DFT results

We ran r2SCAN on tetragonal Ni2RuMgC (P4/mmm) and found that its elastic constant C33 is 495.7 GPa, its elastic constant C44 is 94.69 GPa, its Poisson's ratio (Hill average) is 0.285, its longitudinal speed of sound in a polycrystal is 6.844 km/s, its transverse speed of sound in a polycrystal is 3.751 km/s and its elastic Debye temperature is 551.1 K.

When hexagonal Al3CoSc3Ge2 (P-62m) is calculated with PBEsol, the elastic constant C33 is 202.5 GPa, the elastic constant C44 is 107.1 GPa, the Poisson's ratio (Hill average) is 0.191, the longitudinal speed of sound in a polycrystal is 6.896 km/s, the transverse speed of sound in a polycrystal is 4.263 km/s and the elastic Debye temperature is 550.0 K.

When tetragonal AlTlMgTe4 (I-4) (fixed MgInAlTe4 cell) is calculated with PBEsol, the elastic constant C33 is 41.11 GPa, the elastic constant C44 is 20.24 GPa, the Poisson's ratio (Hill average) is 0.278, the longitudinal speed of sound in a polycrystal is 2.931 km/s, the transverse speed of sound in a polycrystal is 1.625 km/s and the elastic Debye temperature is 168.5 K.

We ran HSE06 on Ca2Ir4InSi3 (P-4m2) and found that its elastic constant C33 is 230.9 GPa, its elastic constant C44 is 43.53 GPa, its Poisson's ratio (Hill average) is 0.352, its longitudinal speed of sound in a polycrystal is 4.789 km/s, its transverse speed of sound in a polycrystal is 2.287 km/s and its elastic Debye temperature is 294.3 K.

When HfPt2Se3Te3 (P3m1) is calculated with r2SCAN+D3(BJ), the elastic constant C33 is 31.52 GPa, the elastic constant C44 is 21.20 GPa and the Poisson's ratio (Hill average) is 0.223.

When V5C4N (R-3m) is calculated with r2SCAN, the elastic constant C33 is 584.7 GPa, the elastic constant C44 is 217.9 GPa, the Poisson's ratio (Hill average) is 0.229, the longitudinal speed of sound in a polycrystal is 10.10 km/s, the transverse speed of sound in a polycrystal is 5.984 km/s and the elastic Debye temperature is 954.0 K.

We ran PBEsol on Sc6In2CN (P4/mmm) and found that its elastic constant C33 is 234.0 GPa, its elastic constant C44 is 86.48 GPa, its Poisson's ratio (Hill average) is 0.182, its longitudinal speed of sound in a polycrystal is 6.820 km/s, its transverse speed of sound in a polycrystal is 4.253 km/s and its elastic Debye temperature is 534.7 K.

We ran r2SCAN on rhombohedral Al2W3Ta2 (R-3m) and found that its elastic constant C33 is 461.8 GPa, its elastic constant C44 is 24.45 GPa, its Poisson's ratio (Hill average) is 0.403, its longitudinal speed of sound in a polycrystal is 4.404 km/s, its transverse speed of sound in a polycrystal is 1.777 km/s and its elastic Debye temperature is 236.7 K.

When trigonal InAl5As4Bi2 (P3m1) is calculated with r2SCAN, the elastic constant C33 is 120.4 GPa, the elastic constant C44 is 22.14 GPa, the Poisson's ratio (Hill average) is 0.294, the longitudinal speed of sound in a polycrystal is 4.362 km/s, the transverse speed of sound in a polycrystal is 2.355 km/s and the elastic Debye temperature is 262.4 K.

When BaSr3Pd (I4mm) is calculated with r2SCAN, the elastic constant C33 is 20.35 GPa, the elastic constant C44 is 9.03 GPa, the Poisson's ratio (Hill average) is 0.229, the longitudinal speed of sound in a polycrystal is 2.799 km/s, the transverse speed of sound in a polycrystal is 1.659 km/s and the elastic Debye temperature is 150.6 K.

Measurements on ZrSrO3 (Pnma) find a Poisson's ratio of 0.25. When rhombohedral ZrSrO3 (R-3) is calculated with HSE06, the elastic constant C33 is 162.3 GPa, the elastic constant C44 is 48.82 GPa, the Poisson's ratio (Hill average) is 0.314, the longitudinal speed of sound in a polycrystal is 6.250 km/s, the transverse speed of sound in a polycrystal is 3.258 km/s and the elastic Debye temperature is 440.3 K.

When rhombohedral Cu6Pt (R-3) (fixed NiCu6 cell) is calculated with r2SCAN, the elastic constant C33 is 408.6 GPa, the elastic constant C44 is 58.94 GPa, the Poisson's ratio (Hill average) is 0.373, the longitudinal speed of sound in a polycrystal is 5.321 km/s, the transverse speed of sound in a polycrystal is 2.392 km/s and the elastic Debye temperature is 358.4 K.

When tetragonal Hf2InRbO6 (P4/mmm) is calculated with PBEsol, the elastic constant C33 is 382.9 GPa, the elastic constant C44 is 47.61 GPa, the Poisson's ratio (Hill average) is 0.275, the longitudinal speed of sound in a polycrystal is 5.833 km/s, the transverse speed of sound in a polycrystal is 3.249 km/s and the elastic Debye temperature is 438.4 K.

We ran HSE12 on CsRb3Gd4S8 (R-3m) and found that its elastic constant C33 is 78.74 GPa, its elastic constant C44 is 24.26 GPa, its largest spin moment on one atom is 7.026 μB, its Poisson's ratio (Hill average) is 0.246, its longitudinal speed of sound in a polycrystal is 4.148 km/s and its transverse speed of sound in a polycrystal is 2.409 km/s.

When Mg2PbF6 (P-31m) is calculated with PBEsol, the elastic constant C33 is 85.74 GPa, the elastic constant C44 is 39.23 GPa, the Poisson's ratio (Hill average) is 0.317, the longitudinal speed of sound in a polycrystal is 4.779 km/s, the transverse speed of sound in a polycrystal is 2.474 km/s and the elastic Debye temperature is 342.7 K.

We ran r2SCAN on HgZnS2 (P63mc) and found that its elastic constant C33 is 126.2 GPa, its elastic constant C44 is 20.37 GPa, its Poisson's ratio (Hill average) is 0.345, its longitudinal speed of sound in a polycrystal is 3.978 km/s, its transverse speed of sound in a polycrystal is 1.934 km/s and its elastic Debye temperature is 228.7 K.